Calculated properties

crystal, space group, case, theory, remark, ¹⁷O principal hyperfine coupling constant (smallest in magnitude) [MHz], ¹⁷O A-tensor eigenvalue of intermediate magnitude [MHz], largest-magnitude principal value of the ¹⁷O hyperfine tensor [MHz], A_iso^core(¹⁷O) [MHz]
quartz (silica), "P3_221, #154", "substitutional Cd on the Si site (CdSi), charge +2, spin 2, about C2 symmetry, nucleus: O with 2 Si at 1.59 to 1.64 Å, 2.48 Å from the atom with the most spin, mean of 2 alike", HSE06, "a lower, rearranged state exists; the ground state is unsure", 2.49, 2.55, -6.71, 2.50
monoclinic ZrO2, P21/c, "Sc on Zr's site next to Y on Zr's site, charge -1, spin 1/2, about C1 symmetry, nucleus: O with 1 Sc at 2.15 Å, 1 Zr at 2.18 Å and 1 Y at 2.36 Å, with the most spin", HSE06, this charge is never the stable one, 82.6, 83.3, -291, 106
α-aluminum oxide, -, "substitutional C on the Al site adjacent to substitutional Ca on the Al site (CAl–CaAl), charge +1, spin 1/2, about C1 symmetry, nucleus: O with 4 Al at 1.87 to 2.04 Å, 2.74 Å from the atom with the most spin", HSE06, "a lower, rearranged state exists", -0.44, -0.51, -16.9, 4.36
monoclinic HfO2, P21/c, "Tc on Hf's site, charge +2, spin 1/2, about C1 symmetry, nucleus: O with 1 Tc at 1.86 Å and 2 Hf at 2.23 to 2.27 Å, 1.86 Å from the atom with the most spin", HSE06, -, 7.46, 11.9, -31.0, 7.37